Compound	Space group	Case	Functional	Remark	E_f [eV]
tetragonal ordered In0.8Ga0.2As	I-4m2	neutral As monovacancy (V_As) (site 1 of 3), 30-atom simulation cell, with respect to the elemental phases	DFT (PBEsol)	-	2.44
tetragonal Sr5Si2Bi	I4/mcm	neutral Bi monovacancy (V_Bi), 32-atom simulation cell, with respect to the elemental phases	DFT (PBEsol)	doubtful: it relaxed to a cell whose proportions differ from the given one's by over 8%	3.17
tetragonal Mn2FeGa	P4/mmm	neutral Mn-on-Fe antisite defect (Mn_Fe), 32-atom simulation cell, with respect to the elemental phases	SevenNet-l3i5 (machine-learned potential)	-	0.04
tetragonal La2Ir4RhGe3	P-4m2	neutral Ir-on-Ge antisite defect (Ir_Ge) (4-fold site), 30-atom simulation cell, with respect to the elemental phases	PET-OMAD-S (machine-learned potential)	-	1.73
monoclinic CdZn5S6	Cm	neutral S monovacancy (V_S) (site 5 of 6), 24-atom simulation cell, with respect to the elemental phases	vdW-DF-C09	doubtful: it includes the strain energy of another functional's geometry	3.44
cubic TaRhNi4	F-43m	neutral Ta monovacancy (V_Ta), 24-atom simulation cell, with respect to the elemental phases	DFT (PBEsol)	-	5.56
tetragonal Pd5AuCu2	I4/mmm	neutral interstitial C atom (C_i), 32-atom simulation cell, with respect to the elemental phases	vdW-DF2	doubtful: it includes the strain energy of another functional's geometry	2.84
ScAuO3	Cmmm	neutral Sc vacancy, 30-atom cell, from the pure elements	BEEF-vdW	doubtful: it includes the strain energy of another functional's geometry	12.07
tetragonal ScCo2NiC	P4/mmm	neutral Sc-on-Ni antisite defect (Sc_Ni), 30-atom simulation cell, with respect to the elemental phases	DFT-LDA	doubtful: it includes the strain energy of another functional's geometry	-0.05
monoclinic Ga6PAs2Sb3	Cm	neutral Sb monovacancy (V_Sb) (site 2 of 3), 36-atom simulation cell, with respect to the elemental phases	BEEF-vdW	doubtful: it includes the strain energy of another functional's geometry	1.70
monoclinic ordered In0.25Ga0.25Al0.5N	C2/m	neutral N monovacancy (V_N) (next to 3 Al, 2 Ga and 1 In), 32-atom simulation cell, with respect to the elemental phases	MACE-MPA-0 (machine-learned potential)	-	2.43
Fe2Pt9Zn	P4/mmm	neutral Pt-on-Zn antisite, 48-atom cell, from the pure elements	DFT (r2SCAN)	-	1.60
rhombohedral TaWS4	R3m	neutral Ta-on-W antisite defect (Ta_W), 24-atom simulation cell, with respect to the elemental phases	MACE-MPA-0 (machine-learned potential)	doubtful: it includes the strain energy of another functional's geometry	-0.76
monoclinic CaB2S4	Cc	neutral B-on-S antisite defect (B_S) (site 2 of 4), 42-atom simulation cell, with respect to the elemental phases	hybrid DFT (HSE06)	-	3.30
tetragonal LaCu2GaSn	P4/nmm	neutral Ga-on-Sn antisite defect (Ga_Sn), 30-atom simulation cell, with respect to the elemental phases	r²SCAN+SOC	doubtful: it includes the strain energy of another functional's geometry	0.08
hexagonal MnNi6Zn	P-6m2	neutral Zn-on-Ni antisite defect (Zn_Ni) (site 1 of 2), 24-atom simulation cell, with respect to the elemental phases	DFT (r2SCAN)	doubtful	-0.15
Zn4SSeTe2	R3m	neutral Te vacancy (site 2 of 2), 32-atom cell, from the pure elements	DFT (PBEsol)	-	2.93
trigonal TiWCN	P3	neutral W monovacancy (V_W) (next to 3 C and 3 N), 36-atom simulation cell, with respect to the elemental phases	rMS-RPBEl	doubtful: it includes the strain energy of another functional's geometry	5.96
rhombohedral Ba8Rh3Ag	R-3m	neutral Ba monovacancy (V_Ba) (next to 1 Ag and 2 Rh), 24-atom simulation cell, with respect to the elemental phases	r²SCAN+SOC	doubtful: it includes the strain energy of another functional's geometry	1.38
TiMo3C2N2	P3m1	neutral H interstitial, 32-atom cell, from the pure elements	DFT (r2SCAN)	-	-0.10
Ca9Sn3O2	P-3m1	neutral Ca vacancy (14-fold site), 28-atom cell, from the pure elements	SevenNet-0+D3(BJ) (machine-learned potential)	-	1.46
cubic K2ScRuO6	Fm-3m	neutral Sc-on-Ru antisite defect (Sc_Ru), 40-atom simulation cell, with respect to the elemental phases	optB86b-vdW	doubtful: it includes the strain energy of another functional's geometry	-0.85
tetragonal Ca2RhPt3Sn4	P-4m2	neutral Pt-on-Sn antisite defect (Pt_Sn) (site 2 of 3), 30-atom simulation cell, with respect to the elemental phases	PET-OMAD-S (machine-learned potential)	-	0.72
Hf6C5	R-3m	neutral Hf vacancy (site 3 of 3), 33-atom cell, C-rich	PET-MAD-S 1.6 (machine-learned potential)	-	3.31